Simulation summary

Within GGA-PBEsol, ordered Ta0.25Nb0.75P (C2) is found to have a mixing enthalpy with respect to I41md NbP and I41md TaP of -1.252 meV atom⁻¹.
ordered Ta0.75Nb0.25P (C2) was studied in WC (remark: doubtful: it includes the strain energy of another functional's geometry), where its mixing enthalpy with respect to I41md NbP and I41md TaP equals -1.198 meV atom⁻¹.